{"compound": "oxygen vacancy (V_O) close to the interface between amorphous La2O3 and amorphous SiO2", "system": "2.4 Å into the amorphous La2O3 from interface 1, at a site bonded to 3 La", "method": "HSE06 hybrid DFT", "remark": "one site in one model; the glass itself may hold the carrier; this method missed its lab check", "transition level above valence band of amorphous SiO2 (0/-1) [eV]": 6.42, "transition level below conduction band of amorphous SiO2 (0/-1) [eV]": 1.06}